DFT results

BaCr2SnS5 [I4/mmm]
functional: DFT-r2SCAN
largest atom-resolved magnetic moment: 2.52 μB
μ0M: 0.00 T
modulus of the electron spin polarization P(EF): 0.00 %
FM stabilisation energy against the most favourable competing order: -23 meV per magnetic atom

AuGeSe3 [C2/m]
functional: r2SCAN+rVV10
volumetric mass density: 6.41 g cm⁻³
signed distance to the hull of all other phases (positive above): 73 meV/atom
crystal binding energy relative to isolated atoms: 3.34 eV atom⁻¹
electronic DOS g(EF): 0.19 per eV per atom

Ni2Bi [Pmma]
functional: r2SCAN+rVV10
volumetric mass density: 9.39 g cm⁻³
signed distance to the hull of all other phases (positive above): 55 meV/atom
crystal binding energy relative to isolated atoms: 4.07 eV atom⁻¹
electronic DOS g(EF): 0.84 per eV per atom

Li20Ni6N9 [P-62m]
functional: DFT-r2SCAN
remark: the magnetic order is undecided
largest atom-resolved magnetic moment: 0.81 μB
μ0M: 0.00 T
modulus of the electron spin polarization P(EF): 0.00 %
FM stabilisation energy against the most favourable competing order: -23 meV per magnetic atom

LiCo5Mn6Si12N24 [P1]
functional: DFT-r2SCAN
magnetization M: 0.29 μ_B/atom

CuTiSbS4 [C2/m]
functional: r2SCAN+rVV10
ΔEf: -0.74 eV atom⁻¹

Co2FeSbO6 [Pna2_1]
functional: r2SCAN+U
bulk modulus B0: 171 GPa

Nb2CoB2 [P4/mbm], j: 0.43, double counting: fixed, bands: pbesol, kelvin: 600
functional: PBEsol+DMFT at 600 K with J = 0.43 eV and a fixed double counting, paramagnetic
PM-state E_gap (DMFT): 0.0 eV
mass enhancement m*/m from DFT+DMFT: 1.70
γ_DMFT per f.u.: 32.9 mJ/(mol K²)
largest long-lived local moment along one axis in paramagnetic DMFT: 0.65 μB
highest DMFT-calculated instantaneous local moment along the quantization axis: 1.69 μB

Zn2MoO5 [P2_1/m]
functional: DFT-r2SCAN
average volume per atom: 13.6 A^3/atom

RhTiS3 [P-31m]
functional: r2SCAN+rVV10
volumetric mass density: 4.79 g cm⁻³
signed distance to the hull of all other phases (positive above): 88 meV/atom
crystal binding energy relative to isolated atoms: 5.07 eV atom⁻¹
electronic DOS g(EF): 0.52 per eV per atom

PtRh2Se5 [P-1]
functional: r2SCAN+rVV10
average volume per atom: 19.8 A^3/atom

NaNi4O8 [C2/m]
functional: DFT-r2SCAN
volumetric mass density: 5.23 g cm⁻³
crystal binding energy relative to isolated atoms: 4.35 eV atom⁻¹
electronic DOS g(EF): 0.334 per eV per atom